DFT results

Compound	Symmetry	Functional	Result
O7Pb2Ta2	C2/m	hybrid DFT (HSE06)	average distance from Pb to its 6 nearest neighbors 2.535 angstrom
Au8In2PbSb4Sn	Cmmm	DFT (r2SCAN)	average distance from Pb to its 6 nearest neighbors 2.927 angstrom
Ir4Pb3Sn	Imm2	DFT (r2SCAN)	average distance from Pb to its 6 nearest neighbors 2.779 angstrom
CdPbS2	C2/m	hybrid DFT (HSE06)	average distance from Pb to its 6 nearest neighbors 2.943 angstrom; average distance from Cd to its 6 nearest neighbors 2.790 angstrom